Computed values

With r2SCAN+rVV10, we obtain for Pca2₁ Hf0.5Zr0.5O2 with an uncompensated oxygen-vacancy concentration of 1.56% of the O sublattice (in-plane lattice fixed to the polar phase's (111) plane at -2% biaxial strain, most stable orientation of this phase, one Hf16Zr16O63 special quasirandom structure) a mean Bader charge of Hf of 2.72 e, a mean Bader charge of Zr of 2.61 e and a mean Bader charge of O of -1.35 e.